First-principles data

SiFN(CH3)2* → SiN(CH3)2* + F* on the Mo/Si-terminated (110) surface of tetragonal MoSi2
functional: rev-vdW-DF2
Si–F distance in the transition state, breaking bond: 1.84 angstrom
magnitude of the TS imaginary frequency with the slab atoms held fixed: 151 cm⁻¹
net QTAIM charge on the adsorbate in the transition state: -0.43 e
ΔZPE‡ (forward): -0.05 eV